Computed values

C<sub>11</sub>H<sub>13</sub>NO (space group No. 4) | r2SCAN+rVV10 | convex hull distance ΔE<sub>hull</sub>: 142 meV/atom | energy of cohesion: 4.86 eV atom⁻¹ | crystal density: 1.30 g/cm3
Ta2Fe3Sn (space group P63/mmc) | r²SCAN | Drude plasma energy ħΩ_p: 1.73 eV | root-mean-square Fermi velocity: 1.60 ×10⁵ m/s | product of resistivity and mean free path: 29.0 ×10⁻¹⁶ Ω m² | smallest intraband plasma frequency: 1.65 eV | maximum plasma frequency: 1.87 eV | ρλ product along the best axis: 24.3 ×10⁻¹⁶ Ω m²
Ge2 O8 Rb3 Ta1 (space group No. 164) | r²SCAN | abs(C<sub>Q</sub>) for Ta: 498 MHz | frequency of the uppermost Ta NQR line: 107 MHz
C<sub>17</sub>H<sub>15</sub>BrO<sub>2</sub> (space group No. 4) | HSE | theoretical min. direct gap: 2.72 eV | theoretical fundamental gap including spin–orbit effects: 2.72 eV
C1 Nb2 Si1 (space group No. 194) | r²SCAN | average interband dielectric loss factor ε″ over the 800–2500 nm band: 26
Y2Cu2Sn (space group P4/mbm) | r²SCAN | number of electrons in occupied 5p states per Sn atom: 3.1 | band center ε_5p − E<sub>F</sub> of occupied Sn states: -2.60 eV
MgHgP2O7 (space group P-1) | r²SCAN | energy separation between the two highest valence bands: 0.14 eV
Ge3 La5 S1 (space group No. 193) | r²SCAN | number of electrons in occupied 5d states per La atom: 2.0 | band center ε_5d − E<sub>F</sub> of occupied La states: -2.21 eV | number of electrons in occupied 4f states per La atom: 0.2 | band center ε_4f − E<sub>F</sub> of occupied La states: -1.57 eV | number of electrons in occupied 4s states per Ge atom: 1.4 | band center ε_4s − E<sub>F</sub> of occupied Ge states: -7.74 eV
Eu1 Hg1 Sn1 (space group No. 186) | r²SCAN | fractional change in magnetic moment per fractional change in volume: -0.01 | bulk modulus: 45.4 GPa
C<sub>11</sub>H<sub>12</sub>O<sub>4</sub> (space group No. 9) | r2SCAN+rVV10 shifted to the HSE06 gap | direct absorption onset at α = 1 μm⁻¹: 4.60 eV | theoretical E<sub>onset</sub> − E<sub>g</sub>: 0.00 eV | direct absorption onset at α = 10 μm⁻¹: 4.65 eV | 589 nm absorption coefficient due to k-conserving transitions: 0.00 per μm | limiting efficiency of a 0.5-micrometre-thick solar cell based on the direct absorption spectrum: 0.0 %
Ag4Au5Sn (space group P4/mmm) | r²SCAN | principal EFG component V<sub>zz</sub> at the Sn site: -7.11 ×10²¹ V/m² | asymmetry parameter of the electric field gradient at Sn: 0.00
Li1 Rb2 S4 V1 (space group No. 70) | r2SCAN+rVV10 | hole effective mass along the a axis: 1.2 mₑ | hole effective mass along b: 1.6 mₑ
Ba1 Hf1 Nb1 O6 Sr1 (space group No. 216) | r²SCAN | nearest-neighbour Nb–O distance: 2.03 Å | nearest-neighbour Hf–O distance: 2.08 Å | nearest-neighbour Ba–O distance: 2.91 Å | nearest-neighbour Sr–O distance: 2.91 Å
La1 Pu2 Se6 Tl3 (space group No. 12) | r2SCAN+rVV10 | magnitude of the Pu spin magnetic moment with spin-orbit coupling: 4.65 Bohr magnetons
Ti2TcGa (space group P4/mmm) | r²SCAN | reflectance at 450 nm: 55 % | reflectance at 550 nm: 57 % | reflectance at 633 nm: 53 % | reflectance at 650 nm: 52 %
alpha-ThSi2-type americium disilicide | r²SCAN | ε<sub>1</sub> at 633 nm: 1.1 | ε″(633 nm): 22
Cr1 W1 (space group No. 74) | r²SCAN | stiffness coefficient c<sub>44</sub>: 169 GPa | stiffness coefficient c<sub>55</sub>: 115 GPa | stiffness coefficient c<sub>66</sub>: 114 GPa
C1 Co1 Hf3 (space group No. 63) | r²SCAN | principal EFG component V<sub>zz</sub> at the Co site: -6.52 ×10²¹ V/m² | asymmetry parameter of the electric field gradient at Co: 0.86 | abs(C<sub>Q</sub>) for Co: 66.2 MHz | frequency of the uppermost Co NQR line: 13.1 MHz | principal EFG component V<sub>zz</sub> at the C site: 0.41 ×10²¹ V/m² | asymmetry parameter of the electric field gradient at C: 0.10
Fe2 Ir1 (space group No. 12) | r²SCAN | stiffness coefficient c<sub>44</sub>: 134 GPa | stiffness coefficient c<sub>55</sub>: 96.1 GPa | stiffness coefficient c<sub>66</sub>: 142 GPa | stiffness coefficient c<sub>15</sub>: -59.7 GPa | stiffness coefficient c<sub>25</sub>: -7.0 GPa | stiffness coefficient c<sub>35</sub>: 61.0 GPa
Au1 S6 Y3 (space group No. 2) | r²SCAN | stiffness coefficient c<sub>24</sub>: -6.1 GPa | stiffness coefficient c<sub>25</sub>: 9.4 GPa | stiffness coefficient c<sub>26</sub>: 3.6 GPa | stiffness coefficient c<sub>34</sub>: -1.9 GPa | stiffness coefficient c<sub>35</sub>: 3.8 GPa | stiffness coefficient c<sub>36</sub>: 8.8 GPa
Ca3 P4 Rh4 (space group No. 217) | r²SCAN | mean Bader basin volume V<sub>Bader</sub> of Ca: 13.7 Å³ | mean Bader basin volume V<sub>Bader</sub> of Rh: 19.1 Å³ | mean Bader basin volume V<sub>Bader</sub> of P: 19.8 Å³
Ca2PdAg (space group P4/mmm) | r²SCAN | nearest-neighbour Ca–Pd distance: 3.05 Å | nearest-neighbour Ca–Ag distance: 3.18 Å
O12 P2 S1 Ti2 (space group No. 9) | r²SCAN | number of electrons in occupied 3d states per Ti atom: 1.9 | DOS-weighted average of E − E<sub>VBM</sub> over occupied Ti 3d states: -4.03 eV | number of electrons in occupied 3p states per P atom: 1.0 | DOS-weighted average of E − E<sub>VBM</sub> over occupied P 3p states: -5.15 eV | number of electrons in occupied 3p states per S atom: 1.2 | DOS-weighted average of E − E<sub>VBM</sub> over occupied S 3p states: -6.71 eV
C4 Na2 O8 Sn1 (space group No. 15) | r²SCAN | stiffness coefficient c<sub>44</sub>: 22.9 GPa | stiffness coefficient c<sub>55</sub>: 19.4 GPa | stiffness coefficient c<sub>66</sub>: 16.5 GPa | stiffness coefficient c<sub>15</sub>: -3.8 GPa | stiffness coefficient c<sub>25</sub>: -8.6 GPa | stiffness coefficient c<sub>35</sub>: -3.8 GPa
Ag4 Au1 Sr2 Zn3 (space group No. 115) | r²SCAN | unscreened free-electron (Drude) plasma energy: 5.53 eV | lowest bare plasma energy over all polarisations: 4.75 eV | energy of the lowest plasmon mode: 8.28 eV | plasmonic FOM (−Re ε/Im ε) at 633 nm: 1.2 | solar absorptivity of the opaque material: 22 % | T<sub>vis</sub> of a 10 nm film: 34 %
In2 Mo15 Se19 (space group No. 167) | r²SCAN | reflectance at 450 nm: 40 % | reflectance at 550 nm: 41 % | reflectance at 633 nm: 39 % | reflectance at 650 nm: 39 %
SrS (space group Pm-3m) | HSE | theoretical min. direct gap: 2.85 eV | theoretical fundamental gap including spin–orbit effects: 2.74 eV [experiment: SrS (Fm-3m): band gap = 4.1 eV (298 K); SrS (NaCl structure, Fm-3m): smallest direct gap = 4.83 eV (2 K, at X)]
AgAs3S5 (space group C2/m) | r2SCAN with spin–orbit coupling | VB spin splitting: 0.00 meV | linear-in-k valence-band spin-splitting parameter: 0.00 eV Å | energy separation of the spin-split conduction bands: 0.00 meV | spin-splitting coefficient α for conduction electrons: 0.00 eV Å
Ag1 Al3 Mg2 (space group No. 194) | r²SCAN | average volume per atom: 18.1 A^3/atom
Cl6 Hf1 In1 Rb1 (space group No. 163) | r2SCAN+rVV10 | nearest-neighbour Hf–Cl distance: 2.46 Å | nearest-neighbour In–Cl distance: 3.16 Å | nearest-neighbour Rb–Cl distance: 3.28 Å
Ac1 Ba2 Mo1 O6 (space group No. 14) | r2SCAN+U | nearest-neighbour Mo–O distance: 1.93 Å | nearest-neighbour Ac–O distance: 2.43 Å | nearest-neighbour Ba–O distance: 2.69 Å
rubidium lead bromide (space group No. 62) | r2SCAN+rVV10 | density-of-states mass of conduction electrons: 1.6 mₑ | effective density of states for electrons at T = 300 K: 5e+19 cm^-3 | ΔE to next CB: 0.00 eV | effective mass of a hole (m*<sub>h</sub>): 1.9 mₑ | m<sub>h</sub>* (DOS): 3.1 mₑ | effective DOS N<sub>v</sub> (T = 300 K): 1.4e+20 cm^-3